harmonic transition-state theory on rev-vdW-DF2 predicts that the step in which adsorbed NH₃ and adsorbed O react to give adsorbed NH₂ and adsorbed OH on Rh(211) (remark: this method missed its lab check on barriers) has a base-10 logarithm of the per-site reverse rate constant in s⁻¹ at 300 °C and unit coverages of 2.9.
harmonic transition-state theory on RPBE//rev-vdW-DF2 gives the reaction TaH3Cp2* + H* → TaH3(Cp)* + CpH* on Si-terminated TaSi2(10-12) (remark: the surface itself rearranges; a lower path, on which other bonds change too, may exist; only an estimate, as no saddle converged; further bonds break past the saddle) a base-10 logarithm of the per-site reverse rate constant in s⁻¹ at 300 °C and unit coverages of -9.5.
harmonic transition-state theory on RPBE//rev-vdW-DF2 gives the decomposition of surface-bound SiH₃I to surface-bound SiH₃ and iodine adatom on Mo(321) (remark: it probably has a faster way to split; no saddle, as the path falls straight to the products; a reactant or product has no intact minimum) a base-10 logarithm of the per-site reverse rate constant in s⁻¹ at 300 °C and unit coverages of -6.3.
harmonic transition-state theory on RPBE//rev-vdW-DF2 predicts that SiH₃Cl* → SiH₂Cl* + H* on Si-terminated C54-TiSi₂(111) with 17.6 Ti/nm² preadsorbed (1.36 nm² of surface per periodic cell) (remark: the program warned about an electronic state; an adsorbed state may be short-lived; the path may rise further; only an estimate, as no saddle converged; may be too fast, as any rise to the separated fragments isn't counted; a reactant or product has no intact minimum; further bonds break past the saddle) has a base-10 logarithm of the per-site reverse rate constant in s⁻¹ at 300 °C and unit coverages of -10.0.
harmonic transition-state theory on rev-vdW-DF2 predicts that the reaction Ru(EtCp)(dmpd)* + O* → Ru(CH3C(CH)CHC(CH2)CH3)(EtCp)* + OH* on Ru(0001) (dmpd: 2,4-dimethylpentadienyl) (remark: this method missed its lab check on barriers) has a base-10 logarithm of the per-site reverse rate constant in s⁻¹ at 300 °C and unit coverages of -15.3.
harmonic transition-state theory on RPBE//rev-vdW-DF2 predicts that the reaction Ta(CH3)3Cl2* + AlI2* → Ta(CH3)3Cl* + AlClI2* on Al-terminated Al3Ta(110) (remark: only an estimate, as no saddle converged) has a base-10 logarithm of the per-site reverse rate constant in s⁻¹ at 300 °C and unit coverages of 0.2.
harmonic transition-state theory on RPBE//rev-vdW-DF2 predicts that dissociation of adsorbed SiH₃Cl into SiH₂Cl* and H* on Si-terminated t-MoSi₂(112) (tetragonal) has a base-10 logarithm of the per-site reverse rate constant in s⁻¹ at 300 °C and unit coverages of 0.2 and a log10 of the fraction of gas-phase collisions with the surface that lead to reaction at 300 °C of -7.6.
harmonic transition-state theory on RPBE//rev-vdW-DF2 gives the reaction Al(C2H5)(CH3)* → Al(C2H5)* + CH3* on Al-terminated γ-TiAl(110) (remark: no saddle, as the path falls straight to the products; a reactant or product has no intact minimum) a base-10 logarithm of the per-site reverse rate constant in s⁻¹ at 300 °C and unit coverages of 10.0.
harmonic transition-state theory on optB88-vdW//rev-vdW-DF2 predicts that the reaction WOF3* → WF3* + O* on Si-terminated tetragonal WSi2(112) (remark: the same calculation in rev-vdW-DF2 missed its lab check on barriers; the surface itself rearranges; a much lower path may exist) has a base-10 logarithm of the per-site reverse rate constant in s⁻¹ at 300 °C and unit coverages of 7.1.
harmonic transition-state theory on optB88-vdW//rev-vdW-DF2 predicts that H atom transfer from adsorbed CH₃CCH to the Al-terminated RuAl(100) surface, leaving CH₂CCH* (remark: the same calculation in rev-vdW-DF2 missed its lab check on barriers) has a base-10 logarithm of the per-site reverse rate constant in s⁻¹ at 300 °C and unit coverages of 1.5 and a log10 of the fraction of gas-phase collisions with the surface that lead to reaction at 300 °C of -1.3.
harmonic transition-state theory on RPBE//rev-vdW-DF2 gives the reaction HCl* → Cl* + H* on Al/Ni-terminated NiAl(110) precovered with 8.5 O per nm² (0.94 nm² cell) (remark: the surface itself rearranges; the layer rearranges into a higher form than its reference, and a lower one may exist; the barrier may be too high, as the path starts above the reactants' lowest state) a base-10 logarithm of the per-site reverse rate constant in s⁻¹ at 300 °C and unit coverages of 4.1.
harmonic transition-state theory on RPBE//rev-vdW-DF2 gives the decomposition of adsorbed Mo(HI)(NH)I₂ to adsorbed Mo(NH)I₂ and HI over the Mo/N-terminated (001) surface of β-Mo₂N (remark: the program warned about an electronic state; the path may not begin at the reactant's pose; only an estimate, as no saddle converged) a base-10 logarithm of the per-site reverse rate constant in s⁻¹ at 300 °C and unit coverages of 7.5.
harmonic transition-state theory on RPBE//rev-vdW-DF2 gives the reaction RhCl2* → RhCl* + Cl* on Si-terminated MnP-type RhSi(011) (axes b < a < c) (remark: no saddle was found on the path) a base-10 logarithm of the per-site reverse rate constant in s⁻¹ at 300 °C and unit coverages of 7.0.
harmonic transition-state theory on rev-vdW-DF2 gives dissociation of adsorbed Si₂H₆ into 2 adsorbed SiH₃ on the Si-terminated Mo₃Si(110) surface (remark: this method missed its lab check on barriers; an earlier saddle may be higher) a base-10 logarithm of the per-site reverse rate constant in s⁻¹ at 300 °C and unit coverages of 4.8 and a log10 of the fraction of gas-phase collisions with the surface that lead to reaction at 300 °C of 0.0.
harmonic transition-state theory on rev-vdW-DF2 gives the reaction Co(CH3C(O)CHC(CH2)O)* → Co* + CH3C(O)CHC(CH2)O* on Al/Co-terminated CoAl(110) (remark: this method missed its lab check on barriers; the program warned about an electronic state; the saddle has no imaginary mode on a rigid slab) a base-10 logarithm of the per-site reverse rate constant in s⁻¹ at 300 °C and unit coverages of 8.5.
harmonic transition-state theory on rev-vdW-DF2 predicts that the reaction Cu(iPr-amd)* + H* → Cu* + HiPr-amd* on Al-terminated θ-CuAl2(001) (HiPr-amd: N,N'-diisopropylacetamidine, iPr-amd: N,N'-diisopropylacetamidinate) (remark: this method missed its lab check on barriers; the surface itself rearranges; the saddle is only one stage's, and another may be higher; DFT didn't follow the whole path) has a base-10 logarithm of the per-site reverse rate constant in s⁻¹ at 300 °C and unit coverages of 4.5.